Computed values

The (120) facet of niobium-germanium (Nb3Ge) (space group No. 86) was studied in r2SCAN+rVV10, where its surface energy equals 2.49 J m⁻².
Within DFT-r2SCAN, the (31-1) facet of PZT 40/60 (Pb5Zr2Ti3O15) (space group No. 8) is found to have a surface energy of 1.01 J m⁻².
Within r2SCAN+rVV10, the (101) facet of CdInBr3 (space group No. 62) is found to have a surface energy of 0.24 J m⁻².
Within r2SCAN+rVV10, the (001) facet of LaScPt (space group No. 129) is found to have a surface energy of 1.16 J m⁻².
Within r2SCAN+rVV10, the (001) facet of K3Ca2Cl7 (space group No. 139) is found to have a surface energy of 0.21 J m⁻².
Within r2SCAN+rVV10, the (001) surface of PtW7Se16 (space group P1) is found to have a surface energy of 0.19 J m⁻².
Within DFT-r2SCAN, the (010) facet of Zr5Bi (space group No. 65) is found to have a surface energy of 1.13 J m⁻².
Within r2SCAN+D4, the (31-2) facet of bismuth disulfide (BiS2) (space group No. 12) is found to have a surface energy of 0.42 J m⁻².
Within r2SCAN+rVV10, the (131) facet of Sc3SiTe2 (space group No. 12) is found to have a surface energy of 0.73 J m⁻².
Within DFT-r2SCAN, the (102) surface of Hg4Te3S (space group I-42m) is found to have a surface energy of 0.16 J m⁻².
Within DFT-r2SCAN, the (10-12) facet of chromium germanium carbide MAX phase (space group No. 194) is found to have a surface energy of 1.65 J m⁻².
The (130) facet of Nb3PN (space group No. 63) was studied in DFT-r2SCAN, where its surface energy equals 1.36 J m⁻².
Within DFT-r2SCAN, the (021) facet of WSi15C16 (space group No. 8) is found to have a surface energy of 2.56 J m⁻².
The (001) surface of Y5Ir2O12 (space group C2/m) was studied in DFT-r2SCAN, where its surface energy equals 1.11 J m⁻².
The (11-23) facet of ordered HgTe0.8Se0.2 (space group No. 160) was studied in DFT-r2SCAN, where its surface energy equals 0.18 J m⁻².
Within DFT-r2SCAN, the (010) facet of MgIr3 (space group No. 44) is found to have a surface energy of 2.28 J m⁻².
Within DFT-r2SCAN, the (111) facet of V3Cr3C (space group No. 227) (no spin) is found to have a surface energy of 2.97 J m⁻².
The (10-14) facet of Nb6Pd7 (space group No. 166) was studied in DFT-r2SCAN, where its surface energy equals 1.85 J m⁻².
The (01-12) facet of Ca2Mg2Al15 (space group No. 166) was studied in DFT-r2SCAN, where its surface energy equals 0.77 J m⁻².
The (01-12) facet of In4SnSe8 (space group No. 160) was studied in r2SCAN+rVV10, where its surface energy equals 0.30 J m⁻².
Within r2SCAN+rVV10, the (012) facet of Cu2HgSnTe2S2 (space group No. 42) is found to have a surface energy of 0.42 J m⁻².
The (010) facet of Ba2MoN3 (space group No. 64) was studied in DFT-r2SCAN, where its surface energy equals 0.44 J m⁻².
The (102) facet of KSrBi2 (space group No. 123) was studied in DFT-r2SCAN, where its surface energy equals 0.30 J m⁻².
Within RPBE, the (114) facet of CuAu (space group No. 74) is found to have a surface energy of 0.86 J m⁻².